When InGeSb (I4/mmm) is calculated with r2SCAN+rVV10, the formation energy per atom is 0.19 eV atom⁻¹.

We ran DFT (r2SCAN) on orthorhombic Ca5CoLiN2Pd3 (Pmm2, orthorhombic) and found that its net magnetization is 0.00 μ_B/atom.

When monoclinic Ag4CdFe2O8Sn (C2/m, monoclinic) is calculated with hybrid DFT (HSE06), the density is 6.84 g/cm³ and the energy relative to competing phases is 33 meV/atom.

We ran DFT (r2SCAN) on the (100) surface of Ag2TaSbO6 (C2/c) and found that its ionization potential is 5.78 eV.

We ran DFT (r2SCAN) on monoclinic Ag5In2La (Cm, monoclinic) and found that its V/N is 21.3 Å³ per atom.

When TeS2 (P2) is calculated with r2SCAN+rVV10, the net magnetization is 0.00 μ_B/atom.

We ran DFT (r2SCAN) on trigonal AuO2PSr3 (P3, trigonal) and found that its V/N is 20.9 Å³ per atom.

When the (001) surface of C21N (P-1) is calculated with DFT (r2SCAN), the ionization potential is 3.70 eV.